Formula, Space group, Theory, Remark, E_f [eV per atom], experiment
In2GaAlN4, Pm, DFT (LDA), -, -0.65, -
HfTiBN, #160, DFT-PBEsol, -, -1.23, -
InS, #194, PBE+D3(BJ), -, -0.60, InS (Pnnm): formation enthalpy -133.9 kJ/mol (298 K)
MoSi3C4, #156, WC, doubtful: it includes the strain energy of another functional's geometry, 0.01, -
B2PN, Cm, DFT (LDA), -, -0.47, -
K3P, #194, DFT-PBE, -, -0.22, -
Sc2TaNbO8, #3, DFT-PBE, -, -3.13, -
CuSn4, Ccce, DFT-r2SCAN, doubtful: it includes the strain energy of another functional's geometry, 0.13, -